Simulation summary

DFT-r2SCAN run on TaPt5 (Cmmm), at 4 GPa finished: lowest zone-center optical phonon frequency (negative if imaginary) = 95.76 cm^-1
DFT-HSE06 run on tantalum(V) oxide (Cmmm, #65), at 3 GPa finished: lowest zone-center optical phonon frequency (negative if imaginary) = -32.08 cm^-1
DFT-PBEsol run on rubidium niobium selenide (RbNbSe3) (Cmc21, #36) finished: lowest zone-center optical phonon frequency (negative if imaginary) = -27.85 cm^-1
DFT-PBEsol run on Al2BGa2P5 (R3m, #160) finished: lowest zone-center optical phonon frequency (negative if imaginary) = 63.98 cm^-1
PET-MAD-S 1.6 (machine-learned potential) run on Rh-Pd-Zn-Al compound RhPdZnAl (P4mm, #99), +3% uniaxial strain along [110], other dimensions held finished: lowest zone-center optical phonon frequency (negative if imaginary) = 103.9 cm^-1
MACE-MPA-0 (machine-learned potential) run on Ni-Cu-Sn compound NiCu2Sn2 (P-6m2, #187), +3.6% shear strain between [1-100] and [0001] finished: lowest zone-center optical phonon frequency (negative if imaginary) = 68.26 cm^-1
DFT-r2SCAN run on ordered Cs0.5Li0.5I (P4/nmm, #129), -1.5% uniaxial strain along [001] finished: lowest zone-center optical phonon frequency (negative if imaginary) = 22.06 cm^-1, average ε_∞ = 3.056, mean long-wavelength refractive index = 1.748, Δn (n_e − n_o) = -0.030
r2SCAN+D3(BJ) run on AuH4NS4W (I-4, #82) finished: lowest zone-center optical phonon frequency (negative if imaginary) = -180.5 cm^-1
PET-OMAD-S (machine-learned potential) run on Mg2SSeTe2Zn2 (Pm, #6) finished: lowest zone-center optical phonon frequency (negative if imaginary) = 36.93 cm^-1
PET-OMat-S (machine-learned potential) run on thallium yttrium telluride (TlYTe2) (R3m, #160) finished: lowest zone-center optical phonon frequency (negative if imaginary) = 40.10 cm^-1
PET-OMAD-S (machine-learned potential) run on magnesium tin oxide (Mg6SnO8) (Fm-3m, #225) finished: lowest zone-center optical phonon frequency (negative if imaginary) = 178.7 cm^-1, average lattice thermal conductivity at room temperature = 11.10 W/m-K, directionally averaged lattice thermal conductivity at room temperature without isotope scattering = 11.41 W/m-K
BEEF-vdW run on Al3As2CuTe2 (P-4m2, #115) finished: lowest zone-center optical phonon frequency (negative if imaginary) = 50.12 cm^-1